DFT results

When NaTaO3 (orthorhombic, Pnma) is measured, the band gap is 4.1 eV (direct). When NaTaO3 (Cmmm) is calculated with EV93, the calculated energy band gap is 2.65 eV.
We ran G0W0+BSE on Ca3CdS4 (Pmmm) and found that its median photon energy of the optical transitions is 6.213 eV.